DFT results

Compound & Symmetry & Case & Functional & Remark & net μ$_{spin}$ per cell [μB] \\
\hline
rhombohedral ordered In$_{0.5}$Ga$_{1.5}$O$_3$ & R3 & Zn$_{Ga}$ defect (site 2 of 3), dopant: Zn, 16.7% & GGA-PBEsol & doubtful & 1 \\